Simulation summary

At the RPBE ΔSCF on r2SCAN+rVV10 geometries level, a surface Co atom (bonded to 9 Co, and to 2 C of the adsorbate; 0.1 Å above the adsorbate-free surface's top heavy atom; one of 2 alike) beside reacted thiophene (rearranged) on adsorbate-free Co (0001) facet (at a coverage of 1.19/nm²) (remark: its lab check passed, but had no case like this; other products may be lower; about the mean of a spin-split line) shows a core-level Co 2p3/2 binding-energy shift (relative to the substrate's own line) of -0.02 eV. According to r2SCAN+rVV10//rev-vdW-DF2, Ti(cyclo[CCHCHCHCH])Cl3 adsorbed on Si-terminated C54-TiSi2(111) (remark: the same calculation in rev-vdW-DF2 missed its lab check) has a formation energy (against Ti(s), CH4(g), HCl(g) and H2(g)) of 1.10 eV. At the scalar-relativistic PBE0 level, an isolated pair of neutral Al and Cr atoms (lowest electronic state found, relative to the separate atoms) (remark: not checked against measurements) shows an interaction energy (0.45 Å apart) of 892.7 eV, an interaction energy (0.5 Å apart) of 658.9 eV, an interaction energy (0.6 Å apart) of 388.1 eV, an interaction energy (0.7 Å apart) of 247.5 eV, an interaction energy (0.8 Å apart) of 161.9 eV and an interaction energy (0.9 Å apart) of 103.8 eV. According to r2SCAN + Boltzmann transport with a constant relaxation time, Ca3Hg2 (space group P4/mbm) (r2SCAN-relaxed structure) (remark: this method missed its lab check on Hall coefficients for a constant mean free path) has an ordinary weak-field Hall coefficient at 295 K (negative if electron-like) (field along a) of -0.148 ×10⁻¹⁰ m³/C, an ordinary weak-field Hall coefficient at 295 K (negative if electron-like) (field along c) of 5.67 ×10⁻¹⁰ m³/C and an ordinary weak-field Hall coefficient at 295 K (negative if electron-like) (averaged over directions) of 1.79 ×10⁻¹⁰ m³/C.